| Formula | Symmetry | System | Functional | Remark | Result |
|---|---|---|---|---|---|
| NaCaHfNbO6 | F-43m | - | r2SCAN | - | calculated energy band gap 3.02 eV |
| ordered Hf0.2Ti0.8C | R-3m | +3% uniaxial strain along [11-20] | r2SCAN | - | V/N 10.8 Å^3/atom |
| AuSnBi | P-43m | - | PBEsol | - | lowest zone-center optical phonon frequency (negative if imaginary) 44.09 cm-1 |
| Cs2NaTiCl6 | Fm-3m | - | r2SCAN | - | spin polarisation in the vicinity of the Fermi level 100 %; largest atomic spin magnetic moment 0.885 μB |
| CdPbSSe | R3m | - | PBEsol | doubtful | static dielectric constant 61.8 |
| ordered Al0.5Ga0.5VO4 | Cm | - | TPSS | - | calculated minimum vertical band gap 2.438 eV |
| KTmO2 | R-3m | - | MACE-MPA-0 (machine-learned potential) | - | V/N 15.9 Å^3/atom |
| C10H10Br4N2Pt | C2/m | +4.5% shear strain between [001] and [010] | HSE06+D3 | - | calculated minimum vertical band gap 1.786 eV; strain-induced change in total energy -0.040 meV atom⁻¹; shear stress component 0.019 GPa |
| PdPt2Sb2 | R-3m | -2% uniaxial strain along [11-20] | PBEsol+DMFT | - | long-time d-shell moment in the paramagnet (maximum over sites) 0.008 μB; largest instantaneous d-shell moment m_inst 0.711 μB; quasiparticle mass renormalisation 1.007 |
| CsTaF3 | P63/mmc | - | PET-MAD-S 1.6 (machine-learned potential) | - | VRH shear modulus G 13.41 GPa; Hill-averaged Young's modulus 35.85 GPa; C11 38.60 GPa; C12 28.78 GPa; C13 21.38 GPa; C33 146.4 GPa |
| LaRuGe2 | P21/m | - | r2SCAN | doubtful: it includes the strain energy of another functional's geometry | formation energy from the elements -0.76 eV/atom |
| Mg2Al2Se5 | P-3m1 | +4.5% shear strain between [1-100] and [0001] | PBE0 | - | calculated minimum vertical band gap 2.868 eV |